Computed values

Formula  Symmetry  Functional  Mixing enthalpy with respect to P2/m Sc4CNSe2 and P2/m Sc4CNS2 [meV atom⁻¹]
Sc4CNSeS  P2/m  PET-OMAD-S (machine-learned potential)  9.691